Calculated properties

transition-state theory on r2SCAN on r2SCAN+rVV10 geometries predicts that one NH3 molecule in porous organosilicate glass (SiCOH) with two methyl groups to three Si (modelled as Si27C18O45H54) (remark: not checked against measurements; the glass is a bond-switching model; uncertain by an order of magnitude or more; a real film may be far more permeable; in some cells what the saddle joins is unconfirmed, or one of the path's saddles is unconfirmed, so the barrier may be too low, or a lower path may be missing, or the top is approximate, as no saddle converged) has a dilute-gas permeability at 25 °C (log10 of the value in mol/(m s Pa), median of 5 cells) of -13.1, a dilute-gas permeability at 200 °C (log10 of the value in mol/(m s Pa), median of 5 cells) of -13.4 and a dilute-gas permeability at 400 °C (log10 of the value in mol/(m s Pa), median of 5 cells) of -13.4.
transition-state theory on PBE0-D3(BJ) on r2SCAN+rVV10 geometries gives one CO molecule in amorphous SiOCN with 11% H (modelled as Si40O40N18C10H14) (remark: not checked against measurements; the glass is a bond-switching model; for the intact gas, which may also react with the glass; uncertain by an order of magnitude or more; a real film may be far more permeable; in some cells the barrier is only a lower bound for its path) a dilute-gas permeability at 25 °C (log10 of the value in mol/(m s Pa), median of 5 cells) of -27.5, a dilute-gas permeability at 200 °C (log10 of the value in mol/(m s Pa), median of 5 cells) of -22.9 and a dilute-gas permeability at 400 °C (log10 of the value in mol/(m s Pa), median of 5 cells) of -20.6.
transition-state theory on r2SCAN+rVV10 gives one HCl molecule in amorphous SiO2 of low density (at one cell's bottleneck, in a ring of 8 Si and 8 O atoms, centred 2.35 Å from the nearest atom of the undisturbed glass, closest contact H to O 1.83 Å) (remark: not checked against measurements; the glass is a bond-switching model; may hold only below about 10^5 Pa; the top is approximate, as no saddle converged; uncertain by an order of magnitude or more; a real film may be far more permeable) a log₁₀[P/(mol m⁻¹ s⁻¹ Pa⁻¹)] (that cell, dilute gas, 25 °C) of -27.5.